Calculated properties

tetragonal Hg2PdZr [P4/mmm] / TPSS / DOS near E_F (about ±0.2 eV) 0.914 states/eV per atom
Hf3Cu [P4/mmm] / DFT-PBEsol / transverse elastic wave velocity in the polycrystal 2.013 km s⁻¹ / θ_D from the mean sound velocity 251.8 K
trigonal MoWSn2Se8 [P3m1], +4.5% [0001]/[1-100] shear strain / BEEF-vdW / DOS near E_F (about ±0.4 eV) 0.276 states/eV per atom
tetragonal Cu4MnS5 [I-4], +2% (001) biaxial strain, out-of-plane dimension fixed / BEEF-vdW / DOS near E_F (about ±0.2 eV) 0.544 states/eV per atom / spin polarisation near the Fermi level 28.64 % / highest spin magnetic moment among all atomic sites 2.020 μ_B